Relaxed structures from a DFT study of an adlayer of N(CH3)2 on Al/Cu-terminated θ-CuAl2(101)

They can include metastable forms and reference structures, such as a clean host or a free molecule. Learned potentials proposed many of the starting structures, and made any amorphous part.

A slab (Al48C18Cu24H54N9), relaxed in rev-vdW-DF2 with the first 30 atoms held:
153
Lattice="12.0884 0 0 -3.0221 11.6434 0 0 0 25" pbc="T T F"
Al 3.979 2.763 6
Al 10.023 2.763 6
Al 0.957 6.644 6
Al 7.001 6.644 6
Al -2.065 10.525 6
Al 3.979 10.525 6
Cu 0 1.254 6.348
Cu 6.044 1.254 6.348
Cu 3.022 5.135 6.348
Cu 9.066 5.135 6.348
Cu 0 9.016 6.348
Cu 6.044 9.016 6.348
Al 0.957 3.626 6.696
Al 7.001 3.626 6.696
Al 3.979 7.507 6.696
Al 10.023 7.507 6.696
Al 0.957 11.388 6.696
Al 7.001 11.388 6.696
Al 2.065 1.235 7.896
Al 8.11 1.235 7.896
Al -0.957 5.116 7.896
Al 5.088 5.116 7.896
Al 2.065 8.997 7.896
Al 8.11 8.997 7.896
Cu 3.022 3.607 8.244
Cu 9.066 3.607 8.244
Cu 0 7.488 8.244
Cu 6.044 7.488 8.244
Cu 3.022 11.369 8.244
Cu 9.066 11.369 8.244
Al 11.026 2.018 8.492
Al 5.115 2.109 8.602
Al 2.072 5.991 8.585
Al 8.056 5.967 8.627
Al -0.991 9.833 8.558
Al 5.103 9.912 8.55
Al 0.925 3.531 9.527
Al 4.024 7.505 9.728
Al 0.95 11.386 9.669
Al 7.034 3.601 9.936
Al 10.037 7.434 9.906
Al 7.041 11.387 9.851
Cu 2.966 2.101 10.126
Cu 9.007 2.041 10.167
Cu 0.043 5.901 10.187
Cu 2.999 9.895 10.21
Cu 9.032 9.852 10.206
Al 1.004 0.489 10.448
Al 4.042 4.321 10.411
Al 10.086 4.363 10.361
Cu 5.96 5.959 10.363
Al 6.99 0.596 10.55
Al 1.13 8.208 10.468
Al 7.183 8.157 10.583
Al 11.151 1.965 11.307
Al 5.221 9.886 11.287
Al -0.792 9.811 11.359
Al 4.979 1.929 11.611
Al 8.15 5.707 11.716
Cu 0.245 4.04 11.781
Cu 2.982 0.494 11.898
Cu 3.191 8.297 11.995
Cu 9.311 8.341 12.11
Cu 8.881 0.606 12.203
Cu 6.053 4.161 12.175
Al 1.599 6.141 12.164
Al -1.233 6.342 12.35
Al 1.722 10.569 12.398
Al 4.292 6.047 12.484
Al 7.672 10.496 12.596
Al 1.472 2.225 12.917
H 9.832 3.444 12.89
Al 7.254 2.243 13.25
H -2.047 11.166 13.195
H 3.092 3.825 13.271
N 9.375 5.457 13.334
H 6.439 7.568 13.423
H 11.203 1.805 13.634
N 4.319 7.607 13.587
H 4.187 10.441 13.645
C 9.564 4.08 13.741
N 0.219 6.533 13.678
H 0.284 8.642 13.683
H 5.774 9.171 13.693
N 4.864 4.783 13.793
N 8.821 9.525 13.843
N 9.945 0.104 13.931
C 5.631 8.108 13.952
C 3.833 3.806 14.089
C -2.21 10.52 14.073
H 4.215 2.78 14.175
H 8.623 3.724 14.192
H 0.398 4.513 14.214
H 8.62 7.181 14.195
N 2.158 10.359 14.188
H -1.246 10.043 14.298
C 10.666 1.265 14.426
C 0.101 7.814 14.379
H 10.347 3.989 14.508
C 8.946 6.197 14.523
C 3.545 10.522 14.536
H 3.167 0.74 14.573
C 0.33 5.492 14.704
H 2.903 6.447 14.662
C 3.425 7.416 14.744
N 1.54 2.046 14.777
H 6.226 6.001 14.841
H -0.904 7.939 14.817
H 2.667 8.201 14.796
H 9.969 1.963 14.907
H -2.465 11.178 14.916
H 5.253 1.347 14.964
H 3.298 4.059 15.025
C 5.593 5.129 15.009
H 8.117 5.678 15.027
H 5.785 8.007 15.038
H 3.742 11.502 14.978
H 5.861 10.269 15.084
H 11.404 0.965 15.183
N 7.141 2.275 15.159
H 0.825 7.867 15.202
H 7.627 8.403 15.245
C 8.489 9.07 15.205
H 0.314 10.216 15.23
C 6.265 11.274 15.163
H 6.239 4.298 15.323
H 1.24 5.635 15.314
H 9.757 6.314 15.262
H 3.874 9.77 15.28
H 8.489 0.328 15.447
C 2.564 1.216 15.362
H -0.525 5.499 15.403
C 1.383 10.34 15.413
H -0.105 3.159 15.544
C 5.896 1.799 15.731
H 3.992 7.397 15.69
H 9.351 8.549 15.661
H 4.893 5.361 15.836
C 0.825 2.678 15.865
H 8.279 9.931 15.854
H 2.129 0.412 15.996
H 3.238 1.795 16.026
H 8.921 3.141 15.996
H 1.514 11.261 16.006
H 6.996 11.274 15.992
H 1.717 9.512 16.077
H 5.326 2.613 16.227
C 7.956 2.713 16.284
H 1.445 3.442 16.386
H 6.08 1.033 16.514
H 0.547 1.932 16.642
H 7.421 3.483 16.883
H 8.164 1.874 16.982

A slab (Al48C20Cu24H60N10), relaxed in rev-vdW-DF2 with the first 30 atoms held:
162
Lattice="12.0884 0 0 -3.0221 11.6434 0 0 0 25" pbc="T T F"
Al 3.979 2.763 6
Al 10.023 2.763 6
Al 0.957 6.644 6
Al 7.001 6.644 6
Al -2.065 10.525 6
Al 3.979 10.525 6
Cu 0 1.254 6.348
Cu 6.044 1.254 6.348
Cu 3.022 5.135 6.348
Cu 9.066 5.135 6.348
Cu 0 9.016 6.348
Cu 6.044 9.016 6.348
Al 0.957 3.626 6.696
Al 7.001 3.626 6.696
Al 3.979 7.507 6.696
Al 10.023 7.507 6.696
Al 0.957 11.388 6.696
Al 7.001 11.388 6.696
Al 2.065 1.235 7.896
Al 8.11 1.235 7.896
Al -0.957 5.116 7.896
Al 5.088 5.116 7.896
Al 2.065 8.997 7.896
Al 8.11 8.997 7.896
Cu 3.022 3.607 8.244
Cu 9.066 3.607 8.244
Cu 0 7.488 8.244
Cu 6.044 7.488 8.244
Cu 3.022 11.369 8.244
Cu 9.066 11.369 8.244
Al 11.029 2.037 8.53
Al 8.15 6.015 8.51
Al -1.014 9.845 8.503
Al 5.108 9.916 8.461
Al 5.015 2.071 8.561
Al 2.1 5.918 8.662
Al 0.878 3.446 9.671
Al 4.06 7.515 9.73
Al 7.023 3.682 9.763
Al 10.168 7.356 9.829
Al 0.94 11.313 9.818
Al 7.052 11.358 9.755
Cu 6.055 5.929 10.147
Cu 2.993 9.762 10.102
Cu 2.864 1.956 10.164
Cu 8.913 2.107 10.206
Cu 9.041 9.751 10.223
Cu 4.571 3.943 10.277
Cu 0.236 5.784 10.338
Al 10.259 4.271 10.35
Al 6.864 0.462 10.485
Al 1.275 8.075 10.51
Al 7.163 8.136 10.463
Al 1.061 0.312 10.607
Al 5.159 9.798 11.119
Al 8.249 5.836 11.303
Al -0.795 9.565 11.259
Al 11.053 1.932 11.441
Cu 2.796 6.261 11.451
Al 4.747 1.752 11.617
Al 2.562 3.837 11.74
Cu 8.941 0.47 11.912
Cu 9.351 8.048 12.118
Al 7.377 2.462 12.204
Cu 10.542 5.837 12.19
Al 7.502 10.224 12.345
Cu 1.146 1.988 12.417
H 5.863 6.533 12.638
Al 0.609 6.609 12.856
H 4.452 8.532 12.926
H 5.174 4.95 12.993
H 2.249 10.956 13.033
H 9.603 3.584 13.139
C 5.207 5.993 13.342
N 3.861 6.559 13.331
N 4.41 1.176 13.499
H 6.438 0.496 13.613
Al 0.17 3.994 13.647
H 2.827 8.366 13.597
N 8.341 9.041 13.592
C 3.848 7.962 13.665
H 6.359 8.315 13.691
H -0.337 9.598 13.653
N 6.55 11.348 13.665
C 5.413 0.123 13.766
H 5.45 3.034 13.888
H 8.616 4.801 13.939
H 4.762 10.236 13.928
Al 2.552 0.847 14.021
H 11.253 0.951 13.994
N 7.836 2.802 13.976
C 8.934 3.742 14.005
H 3.697 3.064 14.072
Al 2.632 5.333 14.074
H -2.497 10.673 14.069
H 7.569 7.127 14.155
C 7.314 8.192 14.217
H 1.33 9.418 14.249
C 4.593 2.445 14.251
H 5.669 6.017 14.347
Al -1.736 7.023 14.278
C 10.314 0.656 14.484
C 0.279 9.173 14.462
C 5.477 10.825 14.512
N 0.097 7.718 14.559
C 9.115 9.806 14.564
H 9.715 1.56 14.664
H 4.264 8.194 14.666
H 2.323 11.345 14.777
H 9.546 3.633 14.916
H 7.954 0.011 14.988
H -2.171 9.237 15.054
H 4.683 2.315 15.332
C 7.342 2.58 15.323
H 7.167 8.45 15.279
H 5.879 10.195 15.33
H 0.517 1.695 15.354
H 6.72 1.682 15.395
H 0.002 9.673 15.401
H 8.464 10.167 15.373
H 10.552 0.215 15.468
N -0.127 3.678 15.464
H 7.891 5.605 15.51
H 1.949 7.649 15.605
H 6.75 3.43 15.724
N 3.295 4.965 15.75
C 0.906 7.311 15.733
N 2.729 0.366 15.823
H 0.91 6.227 15.87
H 4.394 6.777 15.893
N 9.48 6.964 15.899
H 8.198 2.438 16.013
C 0.071 2.388 16.072
H 2.452 3.058 16.069
H -1.013 5.492 16.129
H -2.344 11.523 16.124
H 4.797 0.76 16.247
C 8.361 6.151 16.333
H 11.203 1.964 16.444
C -0.69 4.517 16.498
C 4.091 5.917 16.499
C 2.93 3.873 16.621
C -1.386 11.516 16.647
C 3.901 0.321 16.688
H 0.531 7.781 16.658
H 7.575 6.776 16.806
H -1.322 8.403 16.781
H 10.5 4.035 16.944
H 5.018 5.447 16.896
H 0.735 2.451 16.954
C 9.963 7.708 17.048
H -1.195 10.479 16.994
H 1.133 10.921 16.982
H 3.829 3.455 17.125
H 8.672 5.404 17.094
H 0.023 4.666 17.336
H 2.241 4.192 17.433
H 3.536 6.311 17.38
H 9.148 8.312 17.5
H 1.52 0.483 17.564
H 3.704 0.87 17.632
H -1.74 7.037 17.848

A slab (Al48C20Cu24H60N10), relaxed in rev-vdW-DF2 with the first 30 atoms held:
162
Lattice="12.0884 0 0 -3.0221 11.6434 0 0 0 25" pbc="T T F"
Al 3.979 2.763 6
Al 10.023 2.763 6
Al 0.957 6.644 6
Al 7.001 6.644 6
Al -2.065 10.525 6
Al 3.979 10.525 6
Cu 0 1.254 6.348
Cu 6.044 1.254 6.348
Cu 3.022 5.135 6.348
Cu 9.066 5.135 6.348
Cu 0 9.016 6.348
Cu 6.044 9.016 6.348
Al 0.957 3.626 6.696
Al 7.001 3.626 6.696
Al 3.979 7.507 6.696
Al 10.023 7.507 6.696
Al 0.957 11.388 6.696
Al 7.001 11.388 6.696
Al 2.065 1.235 7.896
Al 8.11 1.235 7.896
Al -0.957 5.116 7.896
Al 5.088 5.116 7.896
Al 2.065 8.997 7.896
Al 8.11 8.997 7.896
Cu 3.022 3.607 8.244
Cu 9.066 3.607 8.244
Cu 0 7.488 8.244
Cu 6.044 7.488 8.244
Cu 3.022 11.369 8.244
Cu 9.066 11.369 8.244
Al 4.988 2.033 8.543
Al 11.05 2.071 8.488
Al 2.074 6.011 8.548
Al 8.098 5.991 8.565
Al -0.991 9.877 8.602
Al 5.106 9.877 8.568
Al 0.947 3.559 9.55
Al 6.944 3.632 9.668
Al 4.016 7.43 9.755
Al 7.048 11.384 9.772
Al 10.098 7.453 9.886
Al 0.983 11.332 9.973
Cu 3.023 9.778 10.102
Cu 8.969 2.162 10.22
Cu 0.091 5.951 10.169
Cu 2.997 2.089 10.323
Cu 5.994 5.881 10.265
Cu 9.009 9.79 10.267
Al 3.924 4.431 10.413
Al 10.215 4.419 10.433
Al 1.03 0.439 10.466
Al 7.054 0.468 10.478
Al 7.089 8.164 10.452
Al 1.009 8.354 10.471
Al 11.26 2.065 11.245
Al 5.218 2.09 11.375
Al 8.241 5.857 11.434
Al 5.094 9.757 11.434
Al -0.983 9.764 11.627
Cu 0.356 4.171 11.84
Cu 9.149 0.579 11.966
Cu 3.12 8.3 12.024
Cu 4.004 6.171 12.083
Cu 2.866 0.418 12.185
Cu 9.248 8.066 12.184
Al 1.455 6.347 12.268
Al 8.097 3.096 12.419
Al 7.584 10.185 12.372
Al 2.007 2.715 12.789
N 6.202 2.781 12.963
H 5.912 4.871 12.989
H 6.361 7.527 13.069
H -0.265 1.276 13.438
H 10.925 3.583 13.447
H 1.043 8.961 13.401
H 6.979 0.931 13.631
C 5.661 3.991 13.603
H 10.02 5.075 13.553
N 7.926 8.812 13.639
N 7.157 11.612 13.633
H 5.216 1.008 13.687
H 4.56 3.957 13.681
H 3.514 10.446 13.696
Al -1.447 6.981 13.842
C 6.136 1.6 13.858
N 0.511 6.952 13.931
C 6.914 7.832 13.971
N 8.898 3.359 14.102
C 10.138 4.069 14.069
C 11.127 0.9 14.208
C 0.655 8.399 14.269
H 7.324 6.92 14.432
Al 4.008 7.592 14.368
H 5.626 10.348 14.394
Al 2.095 0.336 14.471
H 1.446 5.157 14.533
H 6.083 4.144 14.608
H -0.306 8.885 14.55
H 9.309 10.088 14.588
H 10.617 1.764 14.662
H 6.205 8.277 14.703
C 3.14 10.349 14.729
H 2.039 10.486 14.658
C 6.189 11.247 14.675
H 8.496 0.418 14.845
N 2.097 2.297 14.828
C 8.598 9.293 14.846
H 6.17 1.893 14.915
H 11.719 0.415 15.011
C 1.042 6.068 15
H 10.547 4.263 15.07
H 1.354 8.523 15.104
H 3.929 1.225 15.207
H 0.214 3.186 15.186
H 3.438 4.821 15.257
H 9.187 8.502 15.326
N 3.532 9.094 15.31
H 3.526 11.195 15.329
H 4.077 2.955 15.391
H 8.502 5.698 15.352
H 8.027 2.057 15.548
C 8.417 3.078 15.451
C 3.383 2.13 15.554
H 1.856 6.569 15.55
H 7.88 9.677 15.588
H 6.681 11.056 15.647
C 1.11 2.898 15.745
H 0.267 5.762 15.716
N 4.621 6.484 15.725
N 10.295 6.77 15.67
H 7.621 3.762 15.806
C 4.027 5.229 16.087
H 0.949 10.76 16.142
H 9.244 3.161 16.177
H 1.512 3.795 16.239
C 9.062 6.193 16.157
N -1.107 11.24 16.165
H 4.799 4.484 16.375
H 0.826 2.184 16.536
H -0.167 7.843 16.53
H 3.204 2.004 16.632
H 8.396 6.955 16.615
H 5.94 7.888 16.636
H 8.955 11.611 16.725
C 5.522 6.883 16.791
C -1.132 7.401 16.795
C 3.332 9.103 16.752
C 0.112 10.844 16.843
H 9.259 5.437 16.947
H 6.366 6.169 16.883
H 3.348 5.313 16.972
H 2.316 9.443 17.024
C -2.171 11.297 17.149
H 3.457 8.1 17.172
H -1.756 8.208 17.24
H 4.044 9.786 17.264
H 0.005 9.868 17.354
H -0.946 6.668 17.61
H -2.332 10.307 17.624
H 0.413 11.578 17.627
H 5.016 6.891 17.781
H 1.093 0.361 17.974

A slab (Al48C20Cu24H60N10), relaxed in rev-vdW-DF2 with the first 30 atoms held:
162
Lattice="12.0884 0 0 -3.0221 11.6434 0 0 0 25" pbc="T T F"
Al 3.979 2.763 6
Al 10.023 2.763 6
Al 0.957 6.644 6
Al 7.001 6.644 6
Al -2.065 10.525 6
Al 3.979 10.525 6
Cu 0 1.254 6.348
Cu 6.044 1.254 6.348
Cu 3.022 5.135 6.348
Cu 9.066 5.135 6.348
Cu 0 9.016 6.348
Cu 6.044 9.016 6.348
Al 0.957 3.626 6.696
Al 7.001 3.626 6.696
Al 3.979 7.507 6.696
Al 10.023 7.507 6.696
Al 0.957 11.388 6.696
Al 7.001 11.388 6.696
Al 2.065 1.235 7.896
Al 8.11 1.235 7.896
Al -0.957 5.116 7.896
Al 5.088 5.116 7.896
Al 2.065 8.997 7.896
Al 8.11 8.997 7.896
Cu 3.022 3.607 8.244
Cu 9.066 3.607 8.244
Cu 0 7.488 8.244
Cu 6.044 7.488 8.244
Cu 3.022 11.369 8.244
Cu 9.066 11.369 8.244
Al 11.148 2.11 8.519
Al 5.104 9.874 8.473
Al 5.08 2.108 8.598
Al 2.095 6.018 8.588
Al 8.125 5.952 8.587
Al -0.912 9.884 8.622
Al 1.006 3.612 9.748
Al 7.05 11.351 9.661
Al 10.057 7.436 9.917
Al 4.007 7.452 9.98
Al 1.072 11.332 10.011
Cu 9.027 2.055 10.106
Al 6.887 3.488 10.131
Cu -0.037 5.911 10.067
Cu 6.044 5.908 10.072
Cu 3.099 9.792 10.078
Cu 3.029 1.984 10.151
Cu 9.143 9.778 10.235
Al 10.054 4.382 10.379
Al 1.138 8.274 10.42
Al 6.914 0.631 10.499
Al 3.864 4.407 10.481
Al 7.267 8.126 10.497
Al 1.029 0.405 10.622
Cu 2.126 6.112 11.238
Al 5.293 9.771 11.168
Al 11.192 2.103 11.336
Al 8.003 5.805 11.586
Al -0.757 9.772 11.594
Cu 9.121 0.411 11.831
Cu 0.115 4.362 11.995
Al 4.892 2.164 12.132
Cu 5.683 4.643 12.1
Cu 3.099 0.44 12.286
Al 1.751 2.555 12.272
Al 7.99 10.395 12.346
Cu 9.793 7.77 12.541
Al 0.067 6.829 12.609
Al 3.856 7.074 12.724
H 2.461 9.637 12.665
Al 10.095 5.101 12.95
H 4.013 10.349 13.1
H 7.49 2.226 13.232
H 6.911 0.534 13.251
H 6.896 8.027 13.519
C 3.187 9.721 13.494
H 2.644 5.018 13.625
N 6.991 11.576 13.585
H 11.278 1.638 13.75
N 4.686 5.617 13.658
N 8.662 9.154 13.665
C 6.933 1.468 13.823
H 3.721 3.7 14.01
N 3.643 8.426 13.967
H 5.806 9.879 14.042
N 5.581 1.95 14.132
C 3.575 4.779 14.163
H -0.302 9.23 14.239
H -1.966 10.591 14.223
C 10.474 1.121 14.297
C 7.677 8.255 14.261
H 2.707 10.294 14.307
H 9.65 1.843 14.441
H 6.664 5.727 14.416
H 1.419 8.891 14.428
H 8.125 7.277 14.529
C 6.157 10.806 14.511
H 1.145 1.16 14.559
N 0.193 7.19 14.623
Al 4.084 0.81 14.727
H 6.454 3.789 14.661
C 5.65 6.027 14.7
C 9.373 9.935 14.697
H 7.495 1.313 14.755
H -0.086 3.958 14.794
H 5.667 7.111 14.83
C 0.43 8.644 14.808
H 5.274 11.366 14.831
N 10.088 4.853 14.927
Al -1.639 6.788 15.016
H 2.212 6.81 15.038
C 5.83 3.012 15.119
H 3.403 4.944 15.239
H 1.163 5.389 15.181
H 7.215 8.66 15.172
H 10.869 0.856 15.298
H 8.017 5.1 15.32
H 8.682 10.57 15.275
C 1.233 6.461 15.372
C 3.851 8.438 15.413
H -2.199 9.286 15.422
H 6.714 10.558 15.435
H 4.907 3.449 15.493
H 8.623 3.44 15.521
C -0.907 4.057 15.519
C 1.404 1.53 15.562
N 2.81 1.812 15.649
C 8.864 4.504 15.67
H 5.415 5.583 15.681
H 4.761 8.988 15.727
H 0.798 2.428 15.767
H 10.815 3.053 15.767
H 3.927 7.426 15.829
H 0.374 8.93 15.863
H 2.999 8.929 15.915
H 6.867 0.102 16.044
H 6.386 2.6 15.983
N 1.754 11.449 16.157
H 1.07 0.761 16.306
H -0.539 4.511 16.458
H 1.154 6.638 16.459
H 7.863 6.86 16.611
H 9 4.685 16.749
N 9.952 7.271 16.716
H -0.215 10.942 16.759
C 3.058 11.53 16.774
C 3.094 2.382 16.953
H 2.741 3.437 17.023
H 4.168 2.371 17.186
C 0.814 10.974 17.152
C 8.603 7.353 17.251
H 3.342 10.583 17.282
H -0.184 7.78 17.392
H 8.274 8.408 17.387
H 1.075 9.954 17.51
H 6.125 0.676 17.562
C -1.236 7.902 17.67
H 2.579 1.834 17.771
H -1.432 8.99 17.789
H 0.802 11.616 18.06
H 8.552 6.874 18.249
H -1.362 7.445 18.672

A slab (Al48C20Cu24H60N10), relaxed in rev-vdW-DF2 with the first 30 atoms held:
162
Lattice="12.0884 0 0 -3.0221 11.6434 0 0 0 25" pbc="T T F"
Al 3.979 2.763 6
Al 10.023 2.763 6
Al 0.957 6.644 6
Al 7.001 6.644 6
Al -2.065 10.525 6
Al 3.979 10.525 6
Cu 0 1.254 6.348
Cu 6.044 1.254 6.348
Cu 3.022 5.135 6.348
Cu 9.066 5.135 6.348
Cu 0 9.016 6.348
Cu 6.044 9.016 6.348
Al 0.957 3.626 6.696
Al 7.001 3.626 6.696
Al 3.979 7.507 6.696
Al 10.023 7.507 6.696
Al 0.957 11.388 6.696
Al 7.001 11.388 6.696
Al 2.065 1.235 7.896
Al 8.11 1.235 7.896
Al -0.957 5.116 7.896
Al 5.088 5.116 7.896
Al 2.065 8.997 7.896
Al 8.11 8.997 7.896
Cu 3.022 3.607 8.244
Cu 9.066 3.607 8.244
Cu 0 7.488 8.244
Cu 6.044 7.488 8.244
Cu 3.022 11.369 8.244
Cu 9.066 11.369 8.244
Al 11.065 2.071 8.538
Al 5.119 2.159 8.55
Al -0.986 9.848 8.527
Al 5.057 9.891 8.454
Al 2.014 5.941 8.56
Al 8.154 5.966 8.593
Al 0.959 3.526 9.643
Al 3.994 7.393 9.647
Al 7.008 11.35 9.71
Al 0.955 11.429 9.753
Al 10.13 7.406 9.916
Al 6.976 3.584 10.043
Cu 8.954 2.05 10.096
Cu 6.091 5.941 10.119
Cu 3.051 2.161 10.2
Cu 0.031 5.813 10.186
Cu 2.914 9.776 10.153
Cu 9.07 9.816 10.196
Al 1.003 0.53 10.494
Al 6.755 0.679 10.528
Al 9.993 4.379 10.51
Al 4.063 4.492 10.536
Al 1.163 8.031 10.524
Al 7.258 8.1 10.525
Al 5.104 9.754 11.111
Al -0.722 9.795 11.302
Al 10.993 1.902 11.438
Cu 8.881 0.435 11.836
Al 8.229 5.853 11.848
Cu 0.011 3.978 11.869
Cu 3.293 7.974 11.911
Cu 2.981 0.578 12.021
Al 4.907 2.235 11.957
Cu 5.927 4.764 12.222
Cu 9.364 8.203 12.158
Al 1.397 5.953 12.342
Al 7.523 10.252 12.323
Al 1.328 2.275 13.081
H -2.155 11.335 13.142
H 5.988 8.711 13.292
H 6.276 6.982 13.449
H 7.408 1.755 13.489
Al 3.877 5.648 13.457
H 0.893 8.407 13.453
N 8.8 9.603 13.601
N 6.44 11.299 13.599
H 6.272 0.393 13.705
N 4.252 7.521 13.682
Al 0.787 10.805 13.717
Al 10.249 6.424 13.753
C 5.664 7.809 13.843
H 11.139 0.924 13.906
N 5.395 2.304 13.892
N 0.14 6.462 13.874
H 4.602 10.282 13.863
C -2.332 10.621 13.957
C 6.535 1.408 14.068
C 0.282 7.892 14.222
H -1.343 10.171 14.196
H -0.695 8.41 14.254
H 2.89 9.083 14.267
C 10.212 0.614 14.402
C 5.393 10.756 14.459
H 9.618 1.516 14.579
Al 5.886 4.073 14.558
H 1.018 4.669 14.559
H 3.454 2.469 14.69
H 8.699 3.463 14.674
H 7.75 8.139 14.665
C 3.43 8.213 14.684
H -0.805 3.372 14.844
C 4.4 1.969 14.909
N 0.919 2.138 14.918
H 5.901 7.963 14.902
C 8.329 9.035 14.857
H -2.651 11.168 14.851
H 4.195 0.894 14.955
C 0.644 5.612 14.975
H 6.801 1.36 15.132
H 7.811 6 15.149
H 2.67 7.539 15.1
H 4.951 11.559 15.06
H 0.756 8.033 15.196
H 5.79 10.022 15.18
H 10.478 0.19 15.392
N 4.309 4.987 15.429
H 7.725 9.758 15.435
H 2.315 0.652 15.483
H 1.477 6.111 15.486
H 4.045 8.58 15.519
H 9.188 8.742 15.477
C -0.203 2.796 15.563
H 2.53 3.802 15.644
N 9.813 6.496 15.569
N 0.935 10.454 15.552
H 2.993 10.976 15.559
C 8.4 3.289 15.723
H -0.125 5.375 15.713
C 1.56 1.313 15.92
H 4.761 2.242 15.916
N 7.021 3.645 15.947
H 5.859 6.395 15.895
H 8.577 2.221 15.969
C 8.444 6.306 15.994
H 11.224 2.06 16.056
H -1.017 9.819 16.13
C 2.183 10.722 16.249
C 3.24 4.375 16.25
C 4.951 5.976 16.333
H 0.822 0.671 16.445
H 0.133 3.477 16.372
H 9.109 3.859 16.361
H 8.018 7.228 16.446
H 4.259 6.795 16.583
H -0.501 7.171 16.558
C -0.04 10.066 16.557
H 2.048 1.916 16.718
H 2.678 5.166 16.776
H 8.361 5.534 16.775
C -1.533 6.875 16.76
H 2.511 9.839 16.836
H 3.652 3.714 17.032
H 2.076 11.56 16.971
H 0.31 9.184 17.132
C 6.677 3.342 17.317
H 5.244 5.497 17.28
H 10.065 7.735 17.266
H -0.192 10.878 17.299
H 5.615 3.512 17.533
H -1.512 6.05 17.506
H 6.892 2.275 17.566
H 7.265 3.949 18.044

A slab (Al48C20Cu24H60N10), relaxed in rev-vdW-DF2 with the first 30 atoms held:
162
Lattice="12.0884 0 0 -3.0221 11.6434 0 0 0 25" pbc="T T F"
Al 3.979 2.763 6
Al 10.023 2.763 6
Al 0.957 6.644 6
Al 7.001 6.644 6
Al -2.065 10.525 6
Al 3.979 10.525 6
Cu 0 1.254 6.348
Cu 6.044 1.254 6.348
Cu 3.022 5.135 6.348
Cu 9.066 5.135 6.348
Cu 0 9.016 6.348
Cu 6.044 9.016 6.348
Al 0.957 3.626 6.696
Al 7.001 3.626 6.696
Al 3.979 7.507 6.696
Al 10.023 7.507 6.696
Al 0.957 11.388 6.696
Al 7.001 11.388 6.696
Al 2.065 1.235 7.896
Al 8.11 1.235 7.896
Al -0.957 5.116 7.896
Al 5.088 5.116 7.896
Al 2.065 8.997 7.896
Al 8.11 8.997 7.896
Cu 3.022 3.607 8.244
Cu 9.066 3.607 8.244
Cu 0 7.488 8.244
Cu 6.044 7.488 8.244
Cu 3.022 11.369 8.244
Cu 9.066 11.369 8.244
Al 4.995 2.027 8.532
Al 11.084 2.116 8.458
Al -1.018 9.799 8.529
Al 2.023 5.974 8.562
Al 8.179 6.089 8.576
Al 5.011 9.834 8.579
Al 6.929 3.601 9.419
Al 1.033 3.556 9.711
Al 4.028 7.431 9.729
Al 6.923 11.399 9.725
Al 0.987 11.298 9.792
Cu 6.104 5.85 10.136
Al 10.062 7.452 10.092
Cu 8.932 2.06 10.162
Cu -0.033 5.832 10.229
Cu 3.199 2.047 10.264
Cu 8.989 9.941 10.273
Al 1.342 0.341 10.378
Al 6.915 0.545 10.427
Cu 2.966 9.835 10.382
Al 3.854 4.589 10.541
Al 1.174 7.996 10.514
Al 7.127 8.157 10.492
Al 9.767 4.582 10.6
Al 11.146 1.839 11.156
Al -0.824 9.581 11.396
Al 5.166 9.591 11.445
Al 5.412 2.516 11.464
Cu 7.697 3.723 11.701
Cu 1.373 2.228 11.898
Cu -0.19 4.075 11.853
Al 1.933 5.699 12.003
Cu 3.267 7.933 12.09
Cu 8.918 8.547 12.212
Cu 5.696 5.045 12.415
Al 8.005 6.192 12.374
H 8.553 1.041 12.613
Al 7.901 11.036 12.592
Al 2.097 10.101 12.7
N 5.949 10.617 12.921
H 7.15 0.065 13.087
N 0.123 10.017 13.051
C 8.224 0.207 13.245
H 2.919 0.478 13.238
H 9.972 2.157 13.395
H 10.265 4.618 13.614
H 3.332 3.469 13.742
H 1.056 8.208 13.653
Al 4.763 6.988 13.815
H -0.679 8.169 13.828
H -1.513 11.207 13.78
C -0.409 11.201 13.762
H 5.207 1.118 13.928
N 1.881 4.992 13.912
H 6.466 8.83 13.903
C 0.201 8.851 13.945
Al 0.981 3.225 14.011
N 11.135 0.524 14.128
Al 7.21 4.013 14.059
H 4.055 4.998 14.136
C 5.93 9.775 14.121
H 10.425 6.293 14.166
H 8.356 0.473 14.303
C 10.432 1.767 14.313
C 3.144 4.389 14.342
N 8.46 5.487 14.297
C 9.911 5.334 14.378
Al 9.432 8.717 14.438
H 4.9 9.568 14.446
N 2.531 10.723 14.389
H 0.332 6.241 14.514
H 11.097 2.588 14.686
C 5.458 0.461 14.783
H -0.039 11.226 14.796
C 1.331 5.956 14.87
H 1.947 6.868 14.946
H 6.455 10.28 14.95
H 0.315 9.156 14.991
H 9.643 1.693 15.093
H 6.407 0.842 15.214
H 7.902 7.322 15.236
H 2.954 8.861 15.302
C 11.551 0.071 15.438
H 3.13 4.129 15.406
H 10.229 4.992 15.377
C 7.935 6.236 15.443
H 9.177 10.824 15.377
H 4.679 0.609 15.559
H 2.86 1.71 15.569
H 4.921 3.011 15.599
C 2.767 9.915 15.561
N 6.99 3.337 15.741
H 6.895 5.948 15.657
N 4.817 7.152 15.712
N 1.097 2.839 15.823
H 1.232 5.515 15.876
H 6.47 8.484 15.92
H 0.051 0.842 15.958
H -0.382 7.448 16.02
H 3.648 10.28 16.135
H 7.663 11.465 16.096
N -2.152 8.609 16.197
H 9.025 3.513 16.295
H 3.312 5.745 16.264
H 8.548 6.088 16.346
H 1.91 9.952 16.278
C 2.189 2.059 16.367
C 5.704 3.113 16.36
H -0.596 3.917 16.494
C 5.669 8.028 16.5
C 8.041 3.305 16.736
C 3.926 6.536 16.684
C -1.062 7.846 16.778
H 1.839 1.156 16.917
C 0.225 3.297 16.883
H 8.148 9.539 16.882
H 5.694 2.192 16.976
H 5.418 3.953 17.032
H 5.093 8.848 16.981
H 2.8 2.645 17.09
H 3.241 7.282 17.149
H 8.105 2.307 17.221
H 6.153 7.462 17.324
C 9.037 9.023 17.265
H -0.239 2.455 17.444
H -1.442 6.98 17.362
H 4.508 6.088 17.516
H -0.463 8.465 17.478
H 0.774 3.91 17.632
H 7.869 4.043 17.551
H 8.683 8.15 17.853
H 9.543 9.71 17.972
